We ran r²SCAN on BiPO4 (P21/m) and found that its r.m.s. amplitude of vibration of bismuth parallel to the a axis at 298 K is 0.085 Å, its square root of the b-axis mean-square displacement of Bi at 298 K is 0.085 Å, its rms displacement of Bi along c at 298 K is 0.086 Å, its r.m.s. amplitude of vibration of phosphorus parallel to the a axis at 298 K is 0.080 Å, its square root of the b-axis mean-square displacement of P at 298 K is 0.075 Å and its rms displacement of P along c at 298 K is 0.075 Å. When BiMnSbO6 (P-31c) is calculated with r2SCAN+U, the rms displacement of Bi along c at 298 K is 0.074 Å, the rms displacement of Bi perpendicular to c at 298 K is 0.078 Å, the rms displacement of Mn along c at 298 K is 0.069 Å, the rms displacement of Mn perpendicular to c at 298 K is 0.056 Å, the rms displacement of Sb along c at 298 K is 0.070 Å and the rms displacement of Sb perpendicular to c at 298 K is 0.055 Å. We ran r²SCAN on tetragonal La2Ni2In (P4/mbm) and found that its rms displacement of La along c at 298 K is 0.101 Å, its rms displacement of La perpendicular to c at 298 K is 0.105 Å, its rms displacement of Ni along c at 298 K is 0.123 Å, its rms displacement of Ni perpendicular to c at 298 K is 0.157 Å, its rms displacement of In along c at 298 K is 0.125 Å and its rms displacement of In perpendicular to c at 298 K is 0.114 Å. We ran r²SCAN on Sr3TeO6 (P21/c) and found that its r.m.s. amplitude of vibration of strontium parallel to the a axis at 298 K is 0.087 Å, its square root of the b-axis mean-square displacement of Sr at 298 K is 0.084 Å, its rms displacement of Sr along c at 298 K is 0.088 Å, its r.m.s. amplitude of vibration of tellurium parallel to the a axis at 298 K is 0.059 Å, its square root of the b-axis mean-square displacement of Te at 298 K is 0.058 Å and its rms displacement of Te along c at 298 K is 0.058 Å. We ran r²SCAN on triclinic Fe3Al2Si3 (P-1) and found that its r.m.s. amplitude of vibration of iron parallel to the a axis at 298 K is 0.054 Å, its square root of the b-axis mean-square displacement of Fe at 298 K is 0.052 Å, its rms displacement of Fe along c at 298 K is 0.052 Å, its r.m.s. amplitude of vibration of aluminum parallel to the a axis at 298 K is 0.069 Å, its square root of the b-axis mean-square displacement of Al at 298 K is 0.067 Å and its rms displacement of Al along c at 298 K is 0.080 Å. When monoclinic GeSi2As3 (C2/m) is calculated with r2SCAN+rVV10, the r.m.s. amplitude of vibration of germanium parallel to the a axis at 298 K is 0.128 Å, the square root of the b-axis mean-square displacement of Ge at 298 K is 0.091 Å, the rms displacement of Ge along c at 298 K is 0.114 Å, the r.m.s. amplitude of vibration of silicon parallel to the a axis at 298 K is 0.113 Å, the square root of the b-axis mean-square displacement of Si at 298 K is 0.091 Å and the rms displacement of Si along c at 298 K is 0.102 Å. We ran r²SCAN on tetragonal CaPt3P (P4/nmm) and found that its rms displacement of Ca along c at 298 K is 0.130 Å, its rms displacement of Ca perpendicular to c at 298 K is 0.088 Å, its rms displacement of Pt along c at 298 K is 0.075 Å, its rms displacement of Pt perpendicular to c at 298 K is 0.092 Å, its rms displacement of P along c at 298 K is 0.066 Å and its rms displacement of P perpendicular to c at 298 K is 0.076 Å. When Mg3(AsO4)2 (P21/c) is calculated with r²SCAN, the r.m.s. amplitude of vibration of magnesium parallel to the a axis at 298 K is 0.082 Å, the square root of the b-axis mean-square displacement of Mg at 298 K is 0.078 Å, the rms displacement of Mg along c at 298 K is 0.086 Å, the r.m.s. amplitude of vibration of arsenic parallel to the a axis at 298 K is 0.066 Å, the square root of the b-axis mean-square displacement of As at 298 K is 0.072 Å and the rms displacement of As along c at 298 K is 0.075 Å. We ran r2SCAN+rVV10 on orthorhombic EuIBr (Pnma) and found that its r.m.s. amplitude of vibration of europium parallel to the a axis at 298 K is 0.123 Å, its square root of the b-axis mean-square displacement of Eu at 298 K is 0.119 Å, its rms displacement of Eu along c at 298 K is 0.125 Å, its r.m.s. amplitude of vibration of iodine parallel to the a axis at 298 K is 0.120 Å, its square root of the b-axis mean-square displacement of I at 298 K is 0.124 Å and its rms displacement of I along c at 298 K is 0.119 Å. When ZnAuF6 (P21/c) is calculated with r²SCAN, the r.m.s. amplitude of vibration of zinc parallel to the a axis at 298 K is 0.103 Å, the square root of the b-axis mean-square displacement of Zn at 298 K is 0.095 Å, the rms displacement of Zn along c at 298 K is 0.106 Å, the r.m.s. amplitude of vibration of gold parallel to the a axis at 298 K is 0.089 Å, the square root of the b-axis mean-square displacement of Au at 298 K is 0.087 Å and the rms displacement of Au along c at 298 K is 0.091 Å. We ran r2SCAN+U on ZnFeP2O7 (P-1) and found that its r.m.s. amplitude of vibration of phosphorus parallel to the a axis at 298 K is 0.074 Å, its square root of the b-axis mean-square displacement of P at 298 K is 0.066 Å, its rms displacement of P along c at 298 K is 0.069 Å, its r.m.s. amplitude of vibration of oxygen parallel to the a axis at 298 K is 0.098 Å, its square root of the b-axis mean-square displacement of O at 298 K is 0.094 Å and its rms displacement of O along c at 298 K is 0.097 Å. We ran r²SCAN on rhombohedral Sr4RhO6 (R-3c) and found that its rms displacement of Sr along c at 298 K is 0.076 Å, its rms displacement of Sr perpendicular to c at 298 K is 0.081 Å, its rms displacement of Rh along c at 298 K is 0.056 Å, its rms displacement of Rh perpendicular to c at 298 K is 0.061 Å, its rms displacement of O along c at 298 K is 0.080 Å and its rms displacement of O perpendicular to c at 298 K is 0.087 Å. We ran r²SCAN on orthorhombic Cd2GeP4 (Pnma) and found that its r.m.s. amplitude of vibration of cadmium parallel to the a axis at 298 K is 0.122 Å, its square root of the b-axis mean-square displacement of Cd at 298 K is 0.125 Å, its rms displacement of Cd along c at 298 K is 0.104 Å, its r.m.s. amplitude of vibration of germanium parallel to the a axis at 298 K is 0.097 Å, its square root of the b-axis mean-square displacement of Ge at 298 K is 0.083 Å and its rms displacement of Ge along c at 298 K is 0.089 Å. We ran r²SCAN on Ba3Cu2O5 (Immm) and found that its r.m.s. amplitude of vibration of barium parallel to the a axis at 298 K is 0.080 Å, its square root of the b-axis mean-square displacement of Ba at 298 K is 0.082 Å, its rms displacement of Ba along c at 298 K is 0.079 Å, its r.m.s. amplitude of vibration of copper parallel to the a axis at 298 K is 0.084 Å, its square root of the b-axis mean-square displacement of Cu at 298 K is 0.073 Å and its rms displacement of Cu along c at 298 K is 0.070 Å. We ran r2SCAN+U on Li4FeSbO6 (C2) and found that its r.m.s. amplitude of vibration of antimony parallel to the a axis at 298 K is 0.058 Å, its square root of the b-axis mean-square displacement of Sb at 298 K is 0.057 Å, its rms displacement of Sb along c at 298 K is 0.066 Å, its r.m.s. amplitude of vibration of oxygen parallel to the a axis at 298 K is 0.077 Å, its square root of the b-axis mean-square displacement of O at 298 K is 0.076 Å and its rms displacement of O along c at 298 K is 0.079 Å. When Mn2ScInO6 (R3) is calculated with r2SCAN+U, the rms displacement of O along c at 298 K is 0.079 Å and the rms displacement of O perpendicular to c at 298 K is 0.073 Å.